DFT results

| formula | case | theory | remark | E_FS relative to neutral DB + HF(g) [eV] |
|---|---|---|---|---|
| near-interface trivalent silicon (two N back bonds, one O back bond), Si₂N₂O on Si(001) | 3.4 Å into the amorphous Si2N2O from interface 2, total charge 0, reaction: Si• + HF → Si-F + H | RPBE | one path at one site in one model; the released atom ends up bonded, not free; an end point may not be fully relaxed; not checked against measurements | -0.12 |